Calculated properties

With HSE06 hybrid DFT, we obtain for N_O near the SiO2/GaN heterointerface on the polar faces (interface 2, GaN (000-1) (N face)/amorphous SiO2, d = 1.2 Å into the SiO2, site bonded to 2 Si atoms) (remark: one site in one model; includes a wider rearrangement of the stack; not converged with the cell's size; this method missed its lab check) a transition level above valence band of GaN (+2/+1) of 0.47 eV, a transition level below conduction band of GaN (+2/+1) of 2.74 eV, a transition level above valence band of amorphous SiO2 (+2/+1) of 1.52 eV, a transition level below conduction band of amorphous SiO2 (+2/+1) of 5.95 eV, a transition level above valence band of GaN (+1/-1) of 2.19 eV and a transition level below conduction band of GaN (+1/-1) of 1.02 eV.